DFT results

[HSE06] Ru₇Zr₄Ge₆ [No. 229], neutral Zr vacancy (V_Zr), 34-atom supercell: density of states within about 0.4 eV of the Fermi level = 0.438 states/eV per atom
[HSE06] Pt₂B [No. 194], Na substitutional on Pt (Na_Pt), 1 out of 16: density of states within about 0.4 eV of the Fermi level = 0.347 states/eV per atom
[r²SCAN] ordered V₃Sn₀.₅Ge₀.₅ [No. 200], Si substitutional on Ge (Si_Ge), 1 out of 4: density of states within about 0.4 eV of the Fermi level = 1.225 states/eV per atom
[optPBE-vdW] Al₃Fe₂Si [No. 227], Co substitutional on Si (Co_Si), 1 out of 4: density of states within about 0.4 eV of the Fermi level = 0.767 states/eV per atom, spin polarisation near the Fermi level = -14.26 %, net spin moment of the cell = 2.496 μB, largest spin moment on one atom = 0.973 μB
[LDA] Sn2GeSi9 [P3m1]: density of states within about 0.4 eV of the Fermi level = 0.116 states/eV per atom
[optPBE-vdW] W₂NbTaS₈ [No. 156], neutral Li at an interstitial site (Liᵢ), 36-atom supercell: density of states within about 0.4 eV of the Fermi level = 0.464 states/eV per atom
[r2SCAN+D3(BJ)] Nb₃Te₄ [No. 176], Cu substitutional on Nb (Cu_Nb), 1 out of 12: density of states within about 0.4 eV of the Fermi level = 0.392 states/eV per atom
[PBEsol] Al₄IrEuSi₂ [No. 123], La substitutional on Eu (La_Eu), 1 out of 4: density of states within about 0.4 eV of the Fermi level = 0.496 states/eV per atom, spin polarisation near the Fermi level = 44.88 %, net spin moment of the cell = 20.21 μB, largest spin moment on one atom = 6.732 μB